Simulation summary

tetragonal TiTaO4 [P-421m, no. 113]
functional: r2SCAN
magnetic moment: 0.2 μB/atom

orthorhombic Cr2SiO4 (chromous orthosilicate) [Fddd, no. 70], ε_[001] = +1.5%, uniaxial
functional: PBE
magnetic moment: 0.0 μB/atom

hexagonal YNi4B [P6/mmm, no. 191]
functional: PBE
magnetic moment: 0.0 μB/atom

tetragonal Mn6PtNi [P4/mmm, no. 123]
functional: PBEsol
magnetic moment: 0.3 μB/atom

orthorhombic Sc2V3BiO9 [Cmc21, no. 36]
functional: r2SCAN
magnetic moment: 0.0 μB/atom

triclinic NiV2O6 (nickel(II) metavanadate) [P-1, no. 2], ε_[001] = +2%, uniaxial
functional: BLYP
magnetic moment: 0.2 μB/atom

orthorhombic RuTiO4 [Cmmm, no. 65]
functional: HSE06
magnetic moment: 0.3 μB/atom

CrNbS4, sheet, on the lattice of CrNbSe4
functional: PBEsol
magnetic moment: 0.5 μB/atom